At the rVV10 level, the neutral Te_Se defect (6-fold site) in Sb6Se2Te7 (Cm) (pure-element reservoirs, 45-atom supercell) shows a formation enthalpy of 0.34 eV.
At the HSE06 level, D024 TiPt3 (P63/mmc) (remark: doubtful: it includes the strain energy of another functional's geometry) shows an E_form of -1.01 eV/atom.
According to PBEsol+DMFT, the Sc_Co defect in cobalt (Co) (Fm-3m) (sublattice concentration 1/27) has a largest persistent d-electron local moment in the paramagnet of 0.697 Bohr magnetons and a largest instantaneous d-shell magnetic moment of 1.608 Bohr magnetons.
According to r2SCAN+rVV10, the neutral V_Se defect in Pb2Sn2SeTe3 (R-3m) (pure-element reservoirs, 32-atom supercell) has a formation enthalpy of 2.51 eV.
At the r²SCAN level, TaMo4Se10 (P1) shows a DOS near EF (about ±0.4 eV) of 0.334 states/eV per atom.
According to PBEsol, the neutral Cl_i defect in Sn2F3Cl (P213) (24-atom host supercell) has a net spin magnetic moment per cell of 1 Bohr magnetons and a largest local spin magnetic moment μ_spin of 0.212 Bohr magnetons.
According to r²SCAN, In2CrAlO6 (R3) has an elastic stiffness constant C33 of 253.5 GPa, an elastic stiffness constant C44 of 101.7 GPa, a largest local spin magnetic moment μ_spin of 2.567 Bohr magnetons, a M_orb for the most magnetic atomic species of -0.024 Bohr magnetons, a Voigt-Reuss-Hill Poisson ratio ν_VRH of 0.280 and a longitudinal sound speed in the polycrystalline material of 7.194 km s⁻¹.
At the LDA level, CuIn2AsSe2 (100) (I-4m2) (6.3 Å slab) shows a WF of 4.79 eV.